Calculated properties

## 4H-carborundum, substitutional Cl impurity at the C site adjacent to a F interstitial defect, h configuration on the C sublattice, M(q = 0) = 0 μ_B, M(q = -1) = 1 μ_B, with the q = 0 state metastable
HSE results
remark: a lower electronic state was found; such values missed their lab check
relaxation energy (charge 0, from the geometry of charge -1): 0.55 eV
Huang Rhys factor (charge 0, from the geometry of charge -1): 11
effective phonon energy (charge 0, along the 0/-1 configuration coordinate): 44 meV
relaxation energy (charge -1, from the geometry of charge 0): 0.42 eV
Huang Rhys factor (charge -1, from the geometry of charge 0): 8.6
effective phonon energy (charge -1, along the 0/-1 configuration coordinate): 41 meV

## amorphous Ga-Zn mixed oxide with a molar Ga-to-Zn ratio of 5:1, O atom (neighbours Ga at 1.89 Å (which has 6 O), Ga at 1.89 Å (4 O), Ga at 1.94 Å (4 O)), pristine, quenched model 6, 1 eV broadening, energies calibrated against the measured ZnO peak
r²SCAN with a full core hole results
remark: such values missed their lab check; a learned potential made the glass
onset of the O K-edge absorption (where the cross-section reaches 0.25 Mb): 532.40 eV
centroid of the O K-edge absorption (over 528 to 548 eV): 538.99 eV
peak energy of the O K-edge absorption (1st of 3 peaks): 535.5 eV
peak energy of the O K-edge absorption (2nd of 3 peaks): 542.5 eV
peak energy of the O K-edge absorption (3rd of 3 peaks): 546.9 eV